First-principles data

Crystal	Symmetry	System	Functional	Calculated band gap [eV]	measured
ordered GeSe0.5Te0.5	Cm, monoclinic	+2% (010) biaxial strain, out-of-plane dimension fixed	GLLB-SC	0.89	-
CsGaS2-mC16	C2/c, monoclinic	+2.4% (001) biaxial strain, out-of-plane dimension fixed	GGA-PBE	2.90	-
RhIrO4	Cmmm	-	GGA-PBEsol	0.00	-
Cs2AgInCl6 double perovskite	Fm-3m	at 2 GPa	PBE0@PBE	3.05	-
KO3Br	R3m, rhombohedral	-2% (0001) biaxial strain	GLLB-SC	6.07	-
PbTe	Fm-3m	at 4 GPa	WC	0.56	PbTe (NaCl type, Fm-3m) at ambient pressure: band gap = 0.29 eV (at L)
ScIn2YN4	P3m1, trigonal	+1.5% (11-20) biaxial strain	HSE	1.74	-
rocksalt MgO	-	+3% (111) biaxial strain	GW (G0W0@PBE)	6.41	unstrained MgO (rock salt, Fm-3m): band gap = 7.7 eV